1. H2S precursor or reactant on an unpassivated monoclinic HfO2(-111) surface, non-dissociative adsorption, θ = 0.76 nm⁻²: r²SCAN+rVV10 (remark: at best metastable, as a reacted form is lower in r2SCAN+rVV10) Q_Bader(adsorbate), net 0.03 e, shift in the local vacuum level above the surface upon adsorption -0.13 eV
2. BH2_ads on molybdenum (321): rev-vdW-DF2 adsorbate net charge from Bader charge analysis -0.78 e, adsorption-induced work function change at a coverage of one adsorbate per 1.11 nm² 0.01 eV, highest harmonic wavenumber of the adsorbate 1878 cm^-1
3. Co(CH2CHCH2)(CO)2(ads) on CoAl(110) with Al/Co termination: rev-vdW-DF2 adsorbate net charge from Bader charge analysis -1.48 e, adsorption-induced work function change at a coverage of one adsorbate per 0.91 nm² -0.10 eV, highest harmonic wavenumber of the adsorbate 3090 cm^-1
4. O3 adsorbed on bare α-Al2O3(0001), coverage 0.73 per nm², intact: r²SCAN+rVV10 Q_Bader(adsorbate), net -0.38 e, shift in the local vacuum level above the surface upon adsorption -0.05 eV
5. SF6 adsorbate on dimerized Si0.5Ge0.5(100), 2×1 reconstruction, every dimer atom carrying exactly one Cl, non-dissociative adsorption, θ = 0.82 nm⁻²: r²SCAN+rVV10 (remark: one random arrangement of the alloy) Q_Bader(adsorbate), net -0.02 e, shift in the local vacuum level above the surface upon adsorption -0.01 eV
6. Al2Me6 adsorbed on α-cristobalite SiO2(101) with 4.9 single silanols per nm², non-dissociative adsorption, θ = 0.61 nm⁻²: r²SCAN+rVV10 (remark: partly dissociated, with a bond stretched by over 18%) Q_Bader(adsorbate), net 0.08 e, shift in the local vacuum level above the surface upon adsorption 0.13 eV
7. Hf(OMe)4 adsorbed on bare Ru(0001), non-dissociative adsorption, θ = 0.99 nm⁻²: r²SCAN+rVV10 Q_Bader(adsorbate), net -0.17 e, adsorption-induced work function change -1.28 eV
8. H2S adsorbed on Pt(111), with a quarter layer of O in fcc hollows (2×2), coverage 0.94 per nm², intact: r²SCAN+rVV10 Q_Bader(adsorbate), net 0.31 e, adsorption-induced work function change -0.75 eV
9. ZnEt2 adsorbed on hydroxylated monoclinic ZrO2(-111), with 4.5 bridging OH per nm², non-dissociative adsorption, θ = 0.75 nm⁻²: r²SCAN+rVV10 (remark: a bond of the surface opens) Q_Bader(adsorbate), net 0.01 e, shift in the local vacuum level above the surface upon adsorption 0.11 eV
10. CH3CH2SH on pristine TiN(100), non-dissociative adsorption, θ = 0.86 nm⁻²: r²SCAN+rVV10 Q_Bader(adsorbate), net -0.02 e, adsorption-induced work function change -0.43 eV
11. Ir(EtCp)(chd) adsorbed on Ir(111) precovered with 5.0 O per nm², 1.61 nm² cell, chd: 1,3-cyclohexadiene: rev-vdW-DF2 (remark: an adsorbed state may be short-lived) adsorbate net charge from Bader charge analysis 0.46 e, work function change upon adsorption, ΔΦ -1.59 eV, highest harmonic wavenumber of the adsorbate 3153 cm^-1
12. CH3OH adsorbed on Rh(111) with a precoverage of 3.0 CH2CHCH2 nm⁻², supercell area of 1.01 nm²: rev-vdW-DF2 adsorbate net charge from Bader charge analysis -0.07 e, work function change upon adsorption, ΔΦ 0.16 eV, highest harmonic wavenumber of the adsorbate 3291 cm^-1
13. AlMe2(OiPr) adsorbed on AlN(0001), with NH2 on three in four of the top Al atoms and NH3 on the rest, non-dissociative adsorption, θ = 1.00 nm⁻²: r²SCAN+rVV10 (remark: the slab has an unscreened polarization field) Q_Bader(adsorbate), net 0.02 e, shift in the local vacuum level above the surface upon adsorption 0.74 eV
14. NF3 adsorbed on bare θ-TaN(0001), ending in Ta, coverage 1.12 per nm², intact: r²SCAN+rVV10 (remark: the surface is metastable, as it has a lower form; at best metastable, as a reacted form is lower in r2SCAN+rVV10) Q_Bader(adsorbate), net -0.22 e, adsorption-induced work function change -0.27 eV
15. AlF2_ads on tungsten (110): rev-vdW-DF2 adsorbate net charge from Bader charge analysis 0.06 e, adsorption-induced work function change at a coverage of one adsorbate per 1.14 nm² 0.53 eV, highest harmonic wavenumber of the adsorbate 816 cm^-1
16. AlMe3 adsorbed on bare 4H-SiC(11-20), non-dissociative adsorption, θ = 0.93 nm⁻²: r²SCAN+rVV10 Q_Bader(adsorbate), net 0.05 e, shift in the local vacuum level above the surface upon adsorption -1.17 eV
17. BuPO3H2 adsorbed on amorphous Si2N2O with 1.7 NH2, 3.4 OH and 3.4 NH per nm², coverage 0.85 per nm², intact: r²SCAN+rVV10 (remark: one small patch, and a learned potential made the glass; the surface is metastable, as it has a lower form) Q_Bader(adsorbate), net -0.02 e, shift in the local vacuum level above the surface upon adsorption -0.29 eV
18. BH_ads on copper (111): rev-vdW-DF2 adsorbate net charge from Bader charge analysis -0.03 e, adsorption-induced work function change at a coverage of one adsorbate per 0.9 nm² 0.07 eV, highest harmonic wavenumber of the adsorbate 2567 cm^-1
19. SiH2I2/Si(111):H, with each top-layer Si bonded to a single H, non-dissociative adsorption, θ = 0.87 nm⁻²: r²SCAN+rVV10 Q_Bader(adsorbate), net 0.02 e, shift in the local vacuum level above the surface upon adsorption -0.07 eV
20. CCHCHCHCO_ads on nickel (111): rev-vdW-DF2 adsorbate net charge from Bader charge analysis -0.97 e, adsorption-induced work function change at a coverage of one adsorbate per 0.85 nm² -0.57 eV, highest harmonic wavenumber of the adsorbate 3061 cm^-1
21. CH2C on CsCl-structured RuSi(110), mixed Ru/Si termination: rev-vdW-DF2 adsorbate net charge from Bader charge analysis -1.05 e, adsorption-induced work function change at a coverage of one adsorbate per 0.97 nm² -0.20 eV, highest harmonic wavenumber of the adsorbate 3078 cm^-1
22. atomic F adsorbed on hydroxylated MgO(111), with 13.1 bridging OH per nm², surface coverage 1.09 /nm²: r²SCAN+rVV10 (remark: a self-trapped state could be lower; the gap nearly closes, so it's sensitive to the cell and method; at best metastable, as a reacted form is lower in r2SCAN+rVV10) Q_Bader(adsorbate), net -0.84 e, shift in the local vacuum level above the surface upon adsorption 2.38 eV, absolute Hirshfeld spin moment of the adsorbate 0.00 μ_B
23. AlH(CH3)2Br surface species on an Al3Ti(110) slab with aluminum termination: rev-vdW-DF2 (remark: some starts fell apart, so it may be short-lived) adsorbate net charge from Bader charge analysis -1.34 e, adsorption-induced work function change at a coverage of one adsorbate per 1.4 nm² -0.02 eV, highest harmonic wavenumber of the adsorbate 3010 cm^-1
24. CH2CH adsorbed on Al-terminated γ-TiAl(110): rev-vdW-DF2 adsorbate net charge from Bader charge analysis -1.82 e, adsorption-induced work function change at a coverage of one adsorbate per 1.37 nm² -0.08 eV, highest harmonic wavenumber of the adsorbate 3040 cm^-1